isolated Mn adatom at the A-type step (square microfacet) of Zn(0001) by transition-state theory on RPBE with r2SCAN+rVV10's prefactor (remark: the same calculation in r2SCAN+rVV10 missed its lab check on barriers; the adatom is metastable, as it's lower once it enters or rearranges the surface; only a scale, as the barrier is under 3 kT) => hopping rate per path along the step edge, at its foot, at 25 °C 5.7e+11 s⁻¹, hopping rate per path along the step edge, at its foot, at 100 °C 7.8e+11 s⁻¹, hopping rate per path along the step edge, at its foot, at 250 °C 1.1e+12 s⁻¹, hopping rate per path along the step edge, at its foot, at 400 °C 1.3e+12 s⁻¹